Task: estimate the r²SCAN result for PtCu₈Au₂ (Immm, #71).
Answer: volume 13.6 Å^3/atom

Task: estimate the r²SCAN result for La₂IrAgC (P4/mmm, #123).
Answer: C11 167 GPa, C12 41.9 GPa, C13 45.5 GPa, C33 368 GPa, C44 24.3 GPa and C66 26.6 GPa

Q: What does r2SCAN+rVV10 give for C₈H₆Br₂O (P2₁2₁2₁, #19)?
A: The electron density-of-states effective mass is 7.5 m_e, the effective density of states at the conduction band edge at 300 K is 5.2e+20 per cm³, the splitting between the lowest and second-lowest conduction bands is 0.00 eV, the mh* is 18 m_e, the hole DOS effective mass is 16 m_e and the 300 K effective density of valence-band states NV is 1.6e+21 per cm³.

Task: estimate the r2SCAN shifted to the HSE06 gap result for Ba₂LaNbO₆ (I4/m, #87).
Answer: RI (long-wavelength limit) 2.06, electronic contribution to the dielectric constant 4.25, refractive index at a wavelength of 589 nm 2.11, Δn (long-wavelength limit) 0.021, birefringence value (Δn) at λ = 589 nm 0.022 and Abbe number 31

Task: estimate the r2SCAN + SOC result for Cs₂Cu₂ThSe₄ (C2/m, #12).
Answer: energy separation of the spin-split valence bands 0.00 meV, valence-band spin-splitting coefficient α 0.00 eV Å, spin-splitting energy ΔE (CB) 0.00 meV and conduction-band spin-splitting coefficient α 0.00 eV Å

Task: estimate the r²SCAN result for K₂Na₄Be₂O₅ (P4₂/mnm, #136).
Answer: principal component of the electric field gradient at the potassium site 2.44 ×10²¹ V/m², EFG asymmetry parameter η at the K site 0.65, modulus of the potassium nuclear quadrupole coupling e²Qq/h 3.55 MHz, frequency of the uppermost K NQR line 1.90 MHz, principal component of the electric field gradient at the beryllium site 1.24 ×10²¹ V/m² and EFG asymmetry parameter η at the Be site 0.29

Q: What does r²SCAN give for YFeAl₂ (Cmcm, #63)?
A: The volume is 18.4 Å^3/atom.

Q: What does r2SCAN+rVV10 give for C₁₃H₂₁BrMgO (P1̄, #2)?
A: The avg. Bader charge (Mg) is 1.68 e, the avg. Bader charge (H) is 0.02 e, the avg. Bader charge (C) is -0.01 e, the avg. Bader charge (O) is -1.20 e and the avg. Bader charge (Br) is -0.84 e.